Simulation summary

| formula | space group | experiment | functional | remark | result |
|---|---|---|---|---|---|
| Ba1 Cd2 K2 Te4 | C2/m | - | HSE06 hybrid DFT | doubtful | hole mass (harmonic mean over directions) 0.663 m_e |
| MnSO₄ (manganous sulfate) | Cmcm | ordered moment 4.8 μB (orthorhombic, for Mn, 4.2 K) | DFT (PBEsol) | - | hole mass (harmonic mean over directions) 1.240 m_e; largest spin moment on one atom 4.093 μB |